Calculated properties

r2SCAN+SOC predicts that ZnRu₅Ta₄ (110) in P4/mmm (8.9 Å thick) (remark: doubtful: it includes the strain energy of another functional's geometry) has a surface energy of 2.2 J/m2.

PBEsol gives Zn₂Pd₃O₈ (100) in C2/m (9.4 Å thick) a surface energy of 0.3 J/m2.

GAM predicts that the (11-20) surface of BaCaF2 in R-3m (10.9 Å film) (remark: doubtful: it includes the strain energy of another functional's geometry) has a surface energy of 0.5 J/m2.

r2SCAN predicts that Ru₄VGe₃ (100) in I4/mmm (10.6 Å thick) has a surface energy of 1.4 J/m2.